Computed values

Sc<sub>2</sub>IrO<sub>6</sub> (P321, #150) was studied in r²SCAN, where its shear modulus of elasticity equals 69 GPa and its elastic modulus (E) equals 182 GPa.

Zn<sub>4</sub>SeS<sub>3</sub> (Pmn2<sub>1</sub>, #31) was studied in r²SCAN, where its shear modulus of elasticity equals 34 GPa and its elastic modulus (E) equals 88 GPa.

Within r2SCAN+rVV10, CdGaAsS (Pmn2<sub>1</sub>, #31) is found to have a shear modulus of elasticity of 29 GPa and an elastic modulus (E) of 75 GPa.

Within r²SCAN, TlZnGaO4 (R3m) is found to have a shear modulus of elasticity of 50 GPa and an elastic modulus (E) of 137 GPa.